SnGe3 [#10]
functional: r2SCAN
energy of formation: 0.1 eV per atom

1T-tantalum carbosulfide [#164], 2D sheet, 1 layer
functional: r2SCAN+D3(BJ)
energy of formation: -1.1 eV per atom

SrCaTe4 [#125]
functional: r2SCAN
energy of formation: -1.3 eV per atom

Sc2Pt3Sn [#164]
functional: PBEsol
energy of formation: -1.0 eV per atom

MgH2OCl2 [#62]
functional: PBEsol+D3(BJ)
remark: doubtful: it includes the strain energy of another functional's geometry
energy of formation: -1.7 eV per atom
experiment: formation enthalpy -231.15 kcal/mol

RuIr [#164]
functional: WC
remark: doubtful: it includes the strain energy of another functional's geometry
energy of formation: 0.0 eV per atom

Zr3TiSe8 [#166]
functional: OFR2
remark: doubtful: it includes the strain energy of another functional's geometry
energy of formation: -1.4 eV per atom

Y4Ag4TeSe7 [#156]
functional: MACE-MPA-0 (machine-learned potential)
energy of formation: -1.2 eV per atom

V3Mo8 [C2/m]
functional: r2SCAN+SOC
energy of formation: -0.1 eV per atom

AgCu [#129]
functional: PBEsol
energy of formation: 0.0 eV per atom

Ti2RuNiBi2 [I-42d]
functional: MACE-MPA-0 (machine-learned potential)
energy of formation: -0.2 eV per atom

CdHgZn3Te5 [R3m]
functional: PET-OMat-S (machine-learned potential)
energy of formation: -0.4 eV per atom

Mn4PdPtNi6 [C2/m]
functional: optPBE-vdW
remark: doubtful: it includes the strain energy of another functional's geometry
energy of formation: -0.1 eV per atom

Zn3Al5 [R-3m]
functional: BEEF-vdW
energy of formation: 0.0 eV per atom

Rh6Zn5B [#71]
functional: MACE-MPA-0 (machine-learned potential)
energy of formation: -0.3 eV per atom

RuAl2 [#139]
functional: MACE-MPA-0+D3(BJ) (machine-learned potential)
energy of formation: -0.7 eV per atom